## L12 Al₃Li
r2SCAN meta-GGA results
energy of formation: -0.08 eV/atom

## rhombohedral BiLiTe₂ [R3̄m]
r2SCAN+rVV10 results
energy of formation: -0.60 eV/atom

## hexagonal NiSi [P6̄2m]
r2SCAN meta-GGA results
energy of formation: -0.33 eV/atom
lab value: NiSi (Pnma): formation enthalpy -89.6 kJ/mol (298 K)

## cubic CaBaH₃ [Pm3̄m]
r2SCAN meta-GGA results
energy of formation: -0.49 eV/atom

## BiMgO3F [Amm2]
r2SCAN meta-GGA results
energy of formation: -1.90 eV/atom

## orthorhombic TcZrSb [Pnma]
r2SCAN meta-GGA results
energy of formation: -0.50 eV/atom

## tetragonal NiTa₃H₄ [P4/mmm]
r2SCAN meta-GGA results
energy of formation: -0.11 eV/atom

## α-Al₂Ca₃N₄
r2SCAN meta-GGA results
energy of formation: -1.34 eV/atom